Computed values

PET-OMat-S (machine-learned potential) gives hexagonal N₄Nb₃V (P6̄m2) a heat of formation of -1.04 eV/atom.
r²SCAN predicts that rhombohedral AsCl₆Li (R3̄) has a heat of formation of -0.88 eV/atom.